Formula  Symmetry  System  Theory  XPS binding energy referenced to E$_F$ [eV]  Core-level shift [eV]  Core-level shift excluding final-state screening [eV]  Core-level shift due to final-state effects [eV]
A15 Mo$_3$Ge  -  Ge 3d XPS peak, reference: germanium, in space group 227  r²SCAN  29.18  -0.18  0.08  -0.26
niobium monoxide (NbO)  Pm$\bar{3}$m  Nb 3d XPS peak, reference: niobium, in space group 229  r²SCAN  204.01  1.71  1.91  -0.19
L12 Cu$_3$Pd  -  Pd 3d XPS peak, reference: palladium, in space group 225  r²SCAN  335.97  0.89  0.25  0.64
copper germanium telluride (Cu$_2$GeTe$_3$)  Imm2  Cu 2p XPS peak, reference: copper, in space group 225  r²SCAN  932.81  0.11  -0.43  0.54
Nb$_8$Zr$_3$Hf  R3m  Zr 3d XPS peak, reference: zirconium, in space group 194  r²SCAN  178.49  -0.31  -0.37  0.06
calcium iridate (CaIrO$_3$)  Cmcm  Ir 4f XPS peak, reference: iridium, in space group 225  r²SCAN  61.06  0.26  0.31  -0.04
In$_8$SbAs$_7$  F$\bar{4}$3m  In 3d XPS peak, reference: indium, in space group 139  r²SCAN  443.94  0.04  -0.33  0.37
L12 PtNi$_3$  Pm$\bar{3}$m  Ni 2p XPS peak, reference: NiAl, in space group 221  r²SCAN  851.97  -0.83  0.08  -0.91